DFT results

We ran r2SCAN on orthorhombic SrIn2O4 (Pnma, orthorhombic) and found that its wavenumber ν̃ of the most intense IR line is 316 1/cm, its absolute infrared intensity of the most intense band is 1311 km/mol, its total intensity of the IR-active modes is 4552 km/mol and its max. polar LO freq. is 607 1/cm.
We ran r2SCAN and PBEsol+U on AgPd(SO4)2 (C2/m) and found that its wavenumber ν̃ of the most intense IR line is 861 1/cm, its absolute infrared intensity of the most intense band is 4530 km/mol, its total intensity of the IR-active modes is 10253 km/mol and its max. polar LO freq. is 1238 1/cm.
When rhombohedral Rh2S3 (R-3c, rhombohedral) is calculated with r2SCAN, the wavenumber ν̃ of the most intense IR line is 389 1/cm, the absolute infrared intensity of the most intense band is 200 km/mol, the total intensity of the IR-active modes is 477 km/mol and the max. polar LO freq. is 393 1/cm.
When rhombohedral SbSiSe3 (R-3, rhombohedral) is calculated with r2SCAN+rVV10 and r2SCAN, the wavenumber ν̃ of the most intense IR line is 92 1/cm, the absolute infrared intensity of the most intense band is 1092 km/mol, the total intensity of the IR-active modes is 2212 km/mol and the max. polar LO freq. is 421 1/cm.
When CaMg2(PO4)2 (P-3) is calculated with r2SCAN, the wavenumber ν̃ of the most intense IR line is 995 1/cm, the absolute infrared intensity of the most intense band is 3200 km/mol, the total intensity of the IR-active modes is 7918 km/mol and the max. polar LO freq. is 1267 1/cm.
We ran r2SCAN+U and HSE06 on BaCr2(P2O7)2 (P-1) and found that its wavenumber ν̃ of the most intense IR line is 1073 1/cm, its absolute infrared intensity of the most intense band is 2371 km/mol, its total intensity of the IR-active modes is 17751 km/mol and its max. polar LO freq. is 1291 1/cm.
We ran r2SCAN on tetragonal AgCu2VSe4 (P-42m, tetragonal) and found that its wavenumber ν̃ of the most intense IR line is 340 1/cm, its absolute infrared intensity of the most intense band is 141 km/mol, its total intensity of the IR-active modes is 252 km/mol and its max. polar LO freq. is 344 1/cm.
When triclinic PtRhF6 (P-1, triclinic) is calculated with r2SCAN and HSE06, the wavenumber ν̃ of the most intense IR line is 513 1/cm, the absolute infrared intensity of the most intense band is 751 km/mol, the total intensity of the IR-active modes is 2112 km/mol and the max. polar LO freq. is 622 1/cm.
We ran r2SCAN and HSE06 on triclinic CuAuF5 (P-1, triclinic) and found that its wavenumber ν̃ of the most intense IR line is 566 1/cm, its absolute infrared intensity of the most intense band is 474 km/mol, its total intensity of the IR-active modes is 1483 km/mol and its max. polar LO freq. is 667 1/cm.
We ran r2SCAN on K2TiF6 (P-3m1) and found that its wavenumber ν̃ of the most intense IR line is 570 1/cm, its absolute infrared intensity of the most intense band is 1420 km/mol, its total intensity of the IR-active modes is 2739 km/mol and its max. polar LO freq. is 678 1/cm.
We ran r2SCAN on orthorhombic MgP2 (Pna2_1, orthorhombic) and found that its wavenumber ν̃ of the most intense IR line is 285 1/cm, its absolute infrared intensity of the most intense band is 169 km/mol, its total intensity of the IR-active modes is 634 km/mol and its max. polar LO freq. is 466 1/cm.
When monoclinic Y2ZnO4 (C2/m, monoclinic) is calculated with r2SCAN, the wavenumber ν̃ of the most intense IR line is 340 1/cm, the absolute infrared intensity of the most intense band is 781 km/mol, the total intensity of the IR-active modes is 4947 km/mol and the max. polar LO freq. is 753 1/cm.
When Ag2CdSiTe2Se2 (C2) is calculated with r2SCAN+rVV10 and r2SCAN, the wavenumber ν̃ of the most intense IR line is 401 1/cm, the absolute infrared intensity of the most intense band is 350 km/mol, the total intensity of the IR-active modes is 1428 km/mol and the max. polar LO freq. is 413 1/cm.
We ran r2SCAN+rVV10 and r2SCAN on orthorhombic CsTbCdSe3 (Cmcm, orthorhombic) and found that its wavenumber ν̃ of the most intense IR line is 113 1/cm, its absolute infrared intensity of the most intense band is 340 km/mol, its total intensity of the IR-active modes is 954 km/mol and its max. polar LO freq. is 220 1/cm.
When monoclinic GeSi2S6 (C2/c, monoclinic) is calculated with r2SCAN, the wavenumber ν̃ of the most intense IR line is 462 1/cm, the absolute infrared intensity of the most intense band is 846 km/mol, the total intensity of the IR-active modes is 4313 km/mol and the max. polar LO freq. is 587 1/cm.
When monoclinic MgCdO2 (Cm, monoclinic) is calculated with r2SCAN, the wavenumber ν̃ of the most intense IR line is 366 1/cm, the absolute infrared intensity of the most intense band is 362 km/mol, the total intensity of the IR-active modes is 2040 km/mol and the max. polar LO freq. is 630 1/cm.
When monoclinic K2Te2O5 (P2_1/c, monoclinic) is calculated with r2SCAN, the wavenumber ν̃ of the most intense IR line is 626 1/cm, the absolute infrared intensity of the most intense band is 812 km/mol, the total intensity of the IR-active modes is 5086 km/mol and the max. polar LO freq. is 787 1/cm.
We ran r2SCAN+rVV10 and r2SCAN on triclinic InSe3 (P1, triclinic) and found that its wavenumber ν̃ of the most intense IR line is 209 1/cm, its absolute infrared intensity of the most intense band is 94.1 km/mol, its total intensity of the IR-active modes is 435 km/mol and its max. polar LO freq. is 251 1/cm.
When orthorhombic SrB2O4 (Pbcn, orthorhombic) is calculated with r2SCAN, the wavenumber ν̃ of the most intense IR line is 1411 1/cm, the absolute infrared intensity of the most intense band is 2466 km/mol, the total intensity of the IR-active modes is 5781 km/mol and the max. polar LO freq. is 1586 1/cm.
When triclinic Hf7TiO16 (P-1, triclinic) is calculated with r2SCAN, the wavenumber ν̃ of the most intense IR line is 302 1/cm, the absolute infrared intensity of the most intense band is 3571 km/mol, the total intensity of the IR-active modes is 26748 km/mol and the max. polar LO freq. is 809 1/cm.
We ran r2SCAN+rVV10 and r2SCAN on tetragonal LiOH (P4/nmm, tetragonal) and found that its wavenumber ν̃ of the most intense IR line is 345 1/cm, its absolute infrared intensity of the most intense band is 477 km/mol, its total intensity of the IR-active modes is 1015 km/mol and its max. polar LO freq. is 3839 1/cm.
We ran r2SCAN+U and HSE06 on cubic Ba2NbWO6 (Fm-3m, cubic) and found that its wavenumber ν̃ of the most intense IR line is 526 1/cm, its absolute infrared intensity of the most intense band is 6777 km/mol, its total intensity of the IR-active modes is 13806 km/mol and its max. polar LO freq. is 640 1/cm.
We ran r2SCAN on La2B8O15 (P2/c) and found that its wavenumber ν̃ of the most intense IR line is 982 1/cm, its absolute infrared intensity of the most intense band is 2999 km/mol, its total intensity of the IR-active modes is 26418 km/mol and its max. polar LO freq. is 1345 1/cm.
When monoclinic Tl2Au2P2Se6 (C2/m, monoclinic) is calculated with r2SCAN+rVV10 and r2SCAN, the wavenumber ν̃ of the most intense IR line is 455 1/cm, the absolute infrared intensity of the most intense band is 630 km/mol, the total intensity of the IR-active modes is 1472 km/mol and the max. polar LO freq. is 468 1/cm.
When monoclinic Ge2OF4 (Cc, monoclinic) is calculated with r2SCAN+rVV10 and r2SCAN, the wavenumber ν̃ of the most intense IR line is 934 1/cm, the absolute infrared intensity of the most intense band is 315 km/mol, the total intensity of the IR-active modes is 2165 km/mol and the max. polar LO freq. is 969 1/cm.
When PbFe2(AsO4)2(OH)2 (C2/m) is calculated with r2SCAN+U and HSE06, the wavenumber ν̃ of the most intense IR line is 3438 1/cm, the absolute infrared intensity of the most intense band is 4055 km/mol, the total intensity of the IR-active modes is 15485 km/mol and the max. polar LO freq. is 3477 1/cm.
When monoclinic Sr2GdSbO6 (P2_1/c, monoclinic) is calculated with r2SCAN and HSE06, the wavenumber ν̃ of the most intense IR line is 352 1/cm, the absolute infrared intensity of the most intense band is 990 km/mol, the total intensity of the IR-active modes is 7879 km/mol and the max. polar LO freq. is 708 1/cm.
We ran r2SCAN on hexagonal SrBi4Si3O13 (P6_3, hexagonal) and found that its wavenumber ν̃ of the most intense IR line is 921 1/cm, its absolute infrared intensity of the most intense band is 6191 km/mol, its total intensity of the IR-active modes is 19820 km/mol and its max. polar LO freq. is 1006 1/cm.
When Cu2CoSiO5 (C2/m) is calculated with r2SCAN+U and HSE06, the wavenumber ν̃ of the most intense IR line is 933 1/cm, the absolute infrared intensity of the most intense band is 847 km/mol, the total intensity of the IR-active modes is 5361 km/mol and the max. polar LO freq. is 1006 1/cm.
When orthorhombic AgBiZrS4 (Imma, orthorhombic) is calculated with r2SCAN, the wavenumber ν̃ of the most intense IR line is 129 1/cm, the absolute infrared intensity of the most intense band is 1048 km/mol, the total intensity of the IR-active modes is 4835 km/mol and the max. polar LO freq. is 336 1/cm.
When orthorhombic V2O5 (Pnma, orthorhombic) is calculated with r2SCAN+rVV10 and r2SCAN, the wavenumber ν̃ of the most intense IR line is 514 1/cm, the absolute infrared intensity of the most intense band is 2555 km/mol, the total intensity of the IR-active modes is 9667 km/mol and the max. polar LO freq. is 1111 1/cm.
When monoclinic BaCu(SeO3)2 (P2_1/c, monoclinic) is calculated with r2SCAN and HSE06, the wavenumber ν̃ of the most intense IR line is 671 1/cm, the absolute infrared intensity of the most intense band is 913 km/mol, the total intensity of the IR-active modes is 4349 km/mol and the max. polar LO freq. is 851 1/cm.